According to transition-state theory on optB88-vdW//r²SCAN+rVV10, the reaction Zr(NMe2)4 → Zr(NMe2)3* + NMe2* (Zr(NMe2)4 = tetrakis(dimethylamido)zirconium) at a full inhibitor layer of butanethiol (bound by BuSH → C4H9S* + ½ H2; 6.1 per nm²), less one molecule per cell, on clean Cu(111) (A = 1.48 nm², P = 10 Pa) (remark: not checked against measurements; a higher saddle may lie on the way; a surface atom is drawn up, over an unknown barrier; an unconfirmed saddle; with estimated vibrations) has a lg(k/s⁻¹) for the reaction starting from the adsorbed state, 250 °C of -24.0.